SnF3 (space group R-3) by DFT (r2SCAN) (remark: without LO-TO splitting) → highest-frequency Γ mode without LO–TO splitting 558 1/cm
Ac2BeO4 (space group P21/c) by DFT (r2SCAN) (remark: without LO-TO splitting) → highest-frequency Γ mode without LO–TO splitting 808 1/cm
AlMoO4 (space group C2/m) by DFT (LDA) (remark: without LO-TO splitting) → highest-frequency Γ mode without LO–TO splitting 873 1/cm
ZrPtSn (space group F-43m) by r2SCAN+rVV10 (remark: without LO-TO splitting) → highest-frequency Γ mode without LO–TO splitting 195 1/cm
Na2CeSe3 (space group Cmmm) by r2SCAN+rVV10 (remark: without LO-TO splitting) → highest-frequency Γ mode without LO–TO splitting 203 1/cm
CsBiPtO3 (space group C2/m) by DFT (r2SCAN) (remark: without LO-TO splitting) → highest-frequency Γ mode without LO–TO splitting 627 1/cm
Ca2Te3O8 (space group C2/c) by hybrid DFT (HSE06) (remark: without LO-TO splitting) → highest-frequency Γ mode without LO–TO splitting 803 1/cm
AgLuTe2 (space group P-4n2) by DFT (r2SCAN) (remark: without LO-TO splitting) → highest-frequency Γ mode without LO–TO splitting 144 1/cm